Calculated properties

We ran r2SCAN on a Na_Al center in Al2Pt (Fm-3m) (element-rich limits at μi = μi(pure element) or where a vacancy formation energy reaches zero, other compounds neglected) (remark: not checked against measurements) and found that its defect formation energy of dissolved Na, Pt-rich chemical potentials, bulk Na reference is 0.48 eV and its defect formation energy of dissolved Na, Al-rich chemical potentials, bulk Na reference is 1.93 eV. When layered hexagonal (held flat) AlN with Mg on 12.5% of the cation sites and Hf on 12.5% of the cation sites, with the dopants confined to every second basal plane (stress-free, Al36Mg6Hf6N48 cell) is calculated with HSE06 on r2SCAN+rVV10 geometries (remark: this method missed its lab check), the calculated bandgap energy (counting any defect levels) is 2.7 eV. When the reaction Hf(cyclo[CCHCHCHCH])(Cp)* → Hf(Cp)* + cyclo[CCHCHCHCH]* on Si-terminated HfSi(210) (axes b < c < a) is calculated with RPBE//rev-vdW-DF2 (remark: this method puts whole depositions too far uphill), the ΔE_rxn (species adsorbed separately) is 0.13 eV. When P on N's site next to a vacancy of Ga in wurtzite GaN (P63mc) (net spin 0 μB at charge -1 and 1 μB at charge -2) is calculated with DD-r2SCAN (remark: the same atoms are lower as another defect), the (2-/-) thermodynamic transition level above the valence band edge is 2.43 eV and the (2-/-) thermodynamic transition level below the conduction band edge is 1.26 eV. When perovskite (BaTiO3)_8 containing 1 Ba-site Sr and 1 Ti-site Hf (one quasirandom cell at its zero-stress lattice parameters, R3m space group, pseudocubic axes ordered a ≤ b ≤ c) is calculated with PBEsol (remark: the same calculation in r2SCAN+rVV10 missed its lab check; the cell is polar, so this may be a frozen ferroelectric's response), the ω_soft (E ∥ a) is 158 cm-1, the wavenumber of the soft transverse optical phonon polarised along b is 158 cm-1, the soft TO mode frequency for E ∥ c is 158 cm-1, the Δε_soft/ε_ion along a is 0.22, the soft-mode fraction of the ionic dielectric constant along b is 0.22 and the proportion of the ionic dielectric response along c arising from the soft phonon is 0.22. We ran DD-RSH-CAM on a Nb_Ga center in Al3GaP4 (P-43m) (chemically ordered alloy) and found that its zero-phonon energy for electron capture at a centre of charge +1 is 1.51 eV, its structural relaxation energy after a defect of charge +1 captures an electron is 0.16 eV, its mean energy of the phonons coupled to electron capture by a center of charge +1 is 46 meV, its lower bound on the Huang–Rhys factor S for electron capture in charge state +1 is 3.5, its classical electron capture barrier for charge state +1 is 2.81 eV and its emission peak energy for radiative electron capture in charge state +1 is 1.35 eV. When the band of the O-H stretch of weakly hydrogen-bonded OH bonded to two Al and Hf (2 modes per cell) at the reacting site before the step O-H* + (O)2HfCl2* → (O)3HfCl* + HCl (earlier: HfCl4 binds at O-H and loses Cl as HCl, then the grafted group loses Cl as HCl to another O-H) on hydroxylated α-Al2O3(0001) (15.3 bridging OH/nm²) (1.4 nm² per periodic cell) is calculated with r2SCAN+rVV10 (remark: such values missed their lab check in r2SCAN+rVV10), the intensity-weighted mean harmonic frequency is 3676 cm-1 and the harmonic wavenumber ν̃ of the deuterated analogue (D instead of H) is 2676 cm-1. When β-Si3N4(0001) carrying OH at 6.0 per nm² and NH at 6.0 per nm², with 2.0 OH per nm² converted to Br (1.50 nm² slab cell) is calculated with HSE06//r2SCAN+rVV10 (remark: the starting surface has a lower form), the Ev of the slab's upper half relative to E_vac is -7.22 eV and the lowest empty level of the top half of the slab, measured from vacuum is -1.23 eV. When one Kr atom in amorphous Ta2O5 (at one cell's lowest site, centred 2.58 Å from the nearest atom of the undisturbed glass, closest contact Kr to O 2.81 Å, at rest) is calculated with r2SCAN+rVV10 (remark: a learned potential made the glass), the ω_harm of the guest (highest mode, fixed host) is 150 cm-1, the 2nd highest harmonic vibrational wavenumber of the guest in the rigid glass is 100 cm-1 and the 3rd highest guest harmonic frequency in the frozen-host approximation is 80 cm-1. We ran TASK on zinc on the hafnium site near the interface of a-HfO2 on a-InGaZnO4 (within a-HfO2, 0.5 Å beyond interface 2, first shell of 8 O) (remark: one site in one model; involves a charge at which the stack's own anions bond to each other; not converged with the cell's size; the same calculation in HSE06 missed its lab check) and found that its effective correlation energy U_eff at charge state -1 is -0.10 eV. We ran HSE06 on r2SCAN geometries on an O atom (bonded to 2 In and 1 Ga; 3.34 Å from the defect) at an O vacancy (charge +2; the missing O was bonded to 3 Ga; nearest metals Ga at 2.1 Å, Ga at 2.4 Å, Ga at 2.5 Å, In at 3.2 Å and Ga at 3.3 Å) in a-InGaO (In:Ga = 1:2) (remark: such values missed their lab check; a learned potential made the glass) and found that its oxygen-17 quadrupolar coupling C_Q is 5.38 MHz. When a Bi_La center in hexagonal La2O3 (P-3m1) (charge +1, spin 1/2, about C3v symmetry, nucleus: La with 7 O at 2.35 to 2.74 Å, 3.58 Å from the atom with the most spin, mean of 3 alike) is calculated with HSE06 (remark: this charge is never the stable one; the isotropic part lacks core polarization), the A_iso(¹³⁹La) is -4.22 MHz and the anisotropic ¹³⁹La hyperfine coupling constant b (A∥ = a + 2b) is 0.19 MHz. When Hf0.5Zr0.5O2 (polar orthorhombic Pca2₁) doped with Mg on 6.25% of the cation sublattice and charge-balanced by vacancies on 3.12% of O sites ((111) epitaxial film, -2% biaxial strain, alloy modeled by one Hf15Zr15Mg2O62 SQS) is calculated with r2SCAN+rVV10, the CN_eff(Mg) is 5.4, the mean bond length around Mg is 2.075 Å, the CN_eff(Hf) is 6.6, the mean bond length around Hf is 2.111 Å, the CN_eff(Zr) is 6.6 and the mean bond length around Zr is 2.129 Å. We ran HSE06 on r2SCAN geometries on an O atom (bonded to 1 In and 3 Zn; 3.93 Å from the defect) at an O vacancy (charge +2; the missing O was bonded to 4 In; nearest metals In at 2.0 Å, In at 2.5 Å, In at 2.9 Å, In at 3.0 Å and Zn at 3.2 Å) in a-InZnO (In:Zn = 5:1) (remark: such values missed their lab check; a learned potential made the glass; includes a lasting rearrangement of the glass) and found that its oxygen-17 quadrupolar coupling C_Q is 2.45 MHz. When the dissociative (e,2e) ionization of gas-phase Sb(NCO)3 to NCO⁺ and neutral Sb(NCO)2 is calculated with CCSD(T)//ωB97X-D3(BJ) (remark: not checked against measurements), the thermochemical onset at 0 K is 15.14 eV. When chlorine-doped anatase TiO2 (I41/amd), 3.12% O-site substitution, 1.8×10²¹ cm⁻³ (periodic neutral doping, host r2SCAN lattice, single mirror plane at the site, without spin-orbit coupling) is calculated with TASK on r2SCAN geometries (remark: not checked against measurements), the Fermi level position above the CBM (pristine host, same electron density, compensating jellium) is 0.435 eV. We ran LC-ωPBE-D3(BJ)/SMD//B3LYP-D4 on the aqueous etch step in which HF breaks the Si-N bond of SiF2-NH in silicon nitride modeled as the ring cluster SiF2NH(SiH2NH)3 (3 additional explicit water molecules, 1 M etchant, associative mechanism) (remark: this method missed its lab check; ωB97M-V's Si-N barriers are far below those from measured etch rates) and found that its maximum Gibbs energy rise from the reactants or any minimum to a later transition state at 25 °C is 39.5 kJ mol⁻¹ and its lg(k/s⁻¹) per bond from Eyring theory at 25 °C and c(etchant) = 1 mol/L is 5.9. When a surface O atom (bonded to 2 Hf, and to Si of the adsorbate; 1.2 Å below the adsorbate-free surface's top heavy atom) beside reacted Si2Cl6 (split into Cl4Si2 (on O) and 2 × Cl (on Hf)) on hydroxylated m-HfO2(-111) termination (per nm²: 2.3 terminal OH, 2.3 μ-OH, 2.3 H2O) (surface coverage 0.76 nm⁻²) is calculated with PBEsol ΔSCF on r2SCAN+rVV10 geometries (remark: its lab check passed, but had no case like this; other products may be lower), the EB(O 1s) (adsorbate-free surface E_vac = 0, calibrated to one experimental line) is 535.91 eV and the O 1s CLS relative to the substrate component is 1.03 eV. When a Ni_Zr center in monoclinic ZrO2 (charge 0, spin 1, about C1 symmetry, nucleus: O with 1 Ni at 2.10 Å and 3 Zr at 2.10 to 2.22 Å, 2.1 Å from the atom with the most spin) is calculated with HSE06 (remark: a lower, rearranged state exists), the ¹⁷O A_iso is -26.4 MHz, the ¹⁷O dipolar hyperfine coupling T (A∥ = a_iso + 2T) is -5.98 MHz, the ¹⁷O quadrupole coupling constant is -1.84 MHz, the nuclear quadrupole coupling asymmetry η is 0.24, the net unpaired spin inside the atomic Voronoi polyhedron is 0.069 electrons and the integrated s spin density inside the atomic PAW sphere is 0.006 electrons. When BH3(ads) → BH2(ads) + H(ads) on Rh(111) at a F precoverage of 11.9 nm⁻² (slab cell with a surface area of 1.01 nm²) is calculated with RPBE//rev-vdW-DF2 (remark: not checked against measurements), the ΔE_rxn (species adsorbed separately) is 0.26 eV. When the (O_i + Si_C) complex in 4H-SiC (4H polytype, charge -1, spin 1/2, on the hexagonal site of C, about Cs symmetry, nucleus: C with 4 Si at 1.86 to 1.89 Å, 3.28 Å from the atom with the most spin) is calculated with HSE06 (remark: this charge is never the stable one), the A_iso(¹³C) is 29.6 MHz, the ¹³C anisotropic hyperfine parameter b (A∥ = a + 2b) is 4.69 MHz, the net unpaired spin inside the atomic Voronoi polyhedron is 0.048 electrons, the integrated s spin density inside the atomic PAW sphere is 0.005 electrons and the atomic p spin population ρp (PAW sphere) is 0.024 electrons. We ran r2SCAN-D4/SMD//B3LYP-D4 with 12 explicit outer waters on the reaction of [Ru(OH)4(H2O)2] with C6H8O7 in water to give [Ru(C6H5O7)(OH)(H2O)2] and 3 H2O (ligand, in any protonation state: citrate) (remark: not checked against measurements, and ωB97M-V/SMD's mean absolute error on binding constants is 2.5 log units) and found that its log10 equilibrium constant (25 °C) is 8.0. When an Ir monomer on Fe(100) is calculated with transition-state theory on RPBE (remark: the same calculation in r2SCAN+rVV10 missed its lab check on barriers; the prefactor is assumed, and may be tenfold off), the exchange frequency per pathway with a surface atom at 25 °C is 0.00017 s⁻¹, the exchange frequency per pathway with a surface atom at 100 °C is 0.45 s⁻¹, the exchange frequency per pathway with a surface atom at 250 °C is 3900 s⁻¹ and the exchange frequency per pathway with a surface atom at 400 °C is 650000 s⁻¹. When the (H_i + Va_Si) complex in low quartz (SiO2) (total magnetic moment 2 μB for q = +1 and 1 μB for q = 0) is calculated with HISS, the total mass-weighted distortion ΔQ (+1/0) is 8.25 amu^½ Å and the peak atomic displacement for the +1/0 charge-state pair is 1.16 Å. We ran r2SCAN+rVV10//rev-vdW-DF2 on H/NbSi2(10-12) (adatom, Si-terminated surface, preadsorbed SiCl at 3.9 nm⁻²) (slab cell with a surface area of 1.53 nm²) (remark: the same calculation in rev-vdW-DF2 missed its lab check on clean surfaces) and found that its formation energy w.r.t. H2 gas is -0.11 eV and its ΔΔE_ads vs. clean surface (positive = weaker binding) is 0.43 eV. When gaseous SiMe3(OMe) (name: methoxytrimethylsilane) is calculated with binary-encounter-Bethe (BEB) theory on G0W0 levels//ωB97X-D3(BJ) (remark: not checked against measurements), the total electron-impact ionization cross section Q_ion(100 eV) is 17.1 Å², the total electron-impact ionization cross section Q_ion(200 eV) is 13.5 Å², the total electron-impact ionization cross section Q_ion(500 eV) is 7.87 Å² and the total electron-impact ionization cross section Q_ion(1000 eV) is 4.76 Å². We ran r2SCAN+rVV10 on the reaction Al-N + HCl → Al-Cl + H-N of one molecule with one Al-N bond in amorphous-phase Al3O3N (for one 1.87 Å bond picked to give a low-energy transition state, where N bonded to 4 Al (at 82°, 110° and 156° to the bond) is displaced from Al bonded to 2 O and 2 N) (remark: this method missed its lab check on reaction energies; a learned potential made the glass; other bonds change too; the search is unsure in glasses with a metal; the molecule falls apart with no barrier) and found that its Gibbs energy of reaction ΔrG (25 °C, all partial pressures 1 bar) is 0.83 eV, its Gibbs energy of reaction ΔrG (400 °C, all partial pressures 1 bar) is 1.43 eV and its Gibbs energy of reaction ΔrG (900 °C, all partial pressures 1 bar) is 2.21 eV. We ran HSE06 on the (S_O + S_O) complex in wurtzite ZnO (P63mc) (charge +1, spin 1/2, about Cs symmetry, nucleus: Zn with 3 O at 1.94 to 1.95 Å and 1 S at 2.29 Å, 2.29 Å from the atom with the most spin, mean of 2 alike) (remark: this charge is never the stable one; the isotropic part lacks core polarization) and found that its zinc-67 hyperfine interaction along the principal axis of weakest coupling is -5.24 MHz, its intermediate-magnitude principal value of the ⁶⁷Zn hyperfine tensor is -5.51 MHz and its ⁶⁷Zn A-tensor principal value (largest by magnitude) is -6.92 MHz. When an ordered monolayer of the carboxylic acid C13H26O2 (R-COOH → RCOO* + ½ H2, R = dodecyl) on bare CoSi2(111), ending in a Si-Co-Si trilayer (packing density 5.47 molecules/nm², 2 per supercell) is calculated with rev-vdW-DF2 (remark: this kind of calculation missed its lab check; includes a rearrangement of the surface), the monolayer thickness (top atom of the uncoated surface to top atom of the molecules, excluding H) is 16.7 Å. When one triplet O2 molecule in H-containing amorphous SiOCN (11 at.% H, simulated as Si40O40N18C10H14) (at one cell's bottleneck, in a ring of 12 Si, 5 C, 4 N and 3 O atoms, centred 1.34 Å from the nearest atom of the undisturbed glass, closest contact O to H 2.14 Å) is calculated with rev-vdW-DF2 on r2SCAN+rVV10 geometries (remark: not checked against measurements; the glass is a bond-switching model; the search can miss sites where the gas takes an electron or reacts; the barrier is only a lower bound for its path), the overall permeation barrier along the optimal minimum-energy path (MEP) through the glass, referenced to the isolated gas species is 0.57 eV and the activation energy for diffusion, from the most stable site to the top of the easiest path through the glass is 0.87 eV. We ran PBEsol on rescaled r2SCAN geometries on the bound Br–vacancy pair, with the vacancy on the Ta site, in Ta2N (P-31m) (remark: not checked against measurements; the lowest interstitial has a host atom off its site, which may take a high barrier to reach; in the undisturbed crystal it would dissolve less, bind to vacancies more strongly and perhaps move faster; the small cell strains the interstitial, raising its energy) and found that its log₁₀ cv for 50% Br trapping at 100 °C (cv in vacancies per host atom) is -80.2, its log₁₀ cv for 50% Br trapping at 400 °C (cv in vacancies per host atom) is -44.5 and its log₁₀ cv for 50% Br trapping at 800 °C (cv in vacancies per host atom) is -28.0. We ran r2SCAN on nitrogen on the oxygen site near the interface of a-HfO2 on a-InGa3Zn2O8 (at a depth of 0.6 Å in amorphous InGa3Zn2O8 from interface 1, with 1 Ga, 1 Hf and 1 Zn nearest neighbors) (remark: one site in one model; the glass itself may hold the carrier; includes a wider rearrangement of the stack; not converged with the cell's size; the same calculation in HSE06 missed its lab check) and found that its Fermi level above the amorphous InGa3Zn2O8 VBM at which charge states +3 and +2 have equal formation energy is 1.37 eV.